First-principles data

compound	space group	case	theory	average transverse strain [%]
Rh2SrAs2	I4/mmm, tetragonal	+2.4% uniaxial strain along [001]	DFT-r2SCAN	-0.644
Hf2GeN4	I-42d, tetragonal	-2.4% uniaxial strain along [001]	DFT-r2SCAN	0.587
wurtzite cadmium sulphide	P63mc, hexagonal	+1% uniaxial strain along [0001]	DFT-r2SCAN	-0.328
yttrium oxyselenide (Y2O2Se)	P-3m1, trigonal	-2% uniaxial strain along [11-20]	DFT-r2SCAN	0.576
BiSb3S4Te2	Cm, monoclinic	+2% uniaxial strain along [010]	r2SCAN+D3(BJ)	-0.716
rhombohedral antimony(III) telluride	R-3m, rhombohedral	+0.8% uniaxial strain along [1-100]	r2SCAN+D3(BJ)	-0.259
NiCoZrSi2	I-4m2, tetragonal	+2% uniaxial strain along [001]	DFT-r2SCAN	-0.661
Ti2ZrSe6	P-3m1, trigonal	-2.4% uniaxial strain along [1-100]	r2SCAN+D3(BJ)	0.555
GaScN2	P3m1, trigonal	-1.5% uniaxial strain along [1-100]	DFT-r2SCAN	0.508
nickel(II) oxide (NiO)	R-3m, rhombohedral	-1% uniaxial strain along [1-100]	DFT-PBEsol	0.380
Zn4MgSSe4	I-4m2, tetragonal	-1% uniaxial strain along [001]	DFT-HSE06	0.377
MoTa2Se4Te2	P3m1, trigonal	-3.6% uniaxial strain along [11-20]	rVV10	0.770
Al2Ga2Sr2TeS7	Cm, monoclinic	-1.2% uniaxial strain along [100]	DFT-r2SCAN	0.252
Al3CuFe2	P4/mmm, tetragonal	-1.5% uniaxial strain along [110]	DFT-PBEsol	0.432
Si5C3	I-42m, tetragonal	+3% uniaxial strain along [001]	DFT-r2SCAN	-0.703
Mg2H2O3	P-3m1	-3% uniaxial strain along [11-20]	HSE06+D3	0.646
Sr2TeBr2	R-3m, rhombohedral	+1.5% uniaxial strain along [0001]	HSE06+D3	-0.199
PbLi2GeS4	I-42m, tetragonal	+1.2% uniaxial strain along [001]	DFT-r2SCAN	-0.356
Pt3Se4Te2	P3m1	+1.6% uniaxial strain along [11-20]	r2SCAN+D3(BJ)	-0.703
In4Se3S	R3m, rhombohedral	+0.5% uniaxial strain along [11-20]	r2SCAN+D3(BJ)	-0.138
infinite-layer CuSrO2	-	+1.2% uniaxial strain along [110]	DFT-r2SCAN	-0.275
TiNb2SiC4	P3m1, trigonal	+1.6% uniaxial strain along [11-20]	DFT-r2SCAN	-0.618
NiAs-type niobium monosulfide	P63/mmc, hexagonal	-2% uniaxial strain along [1-100]	DFT-r2SCAN	0.651
Ba2SSe	R-3m	-0.8% uniaxial strain along [0001]	DFT-HSE06	0.247